Simulation summary

Formula  Symmetry  Theory  Result
Na2Ni3S4  #71  r²SCAN  formation energy per atom -0.7 eV/atom
ZrMn6Sn6  #191  r²SCAN  formation energy per atom -0.1 eV/atom
ZrI3  R32  HSE06  calculated direct gap Eg^dir 1.40 eV
CsPbBiF6  #2  HSE06 with spin-orbit coupling  calculated band-gap energy 5.1 eV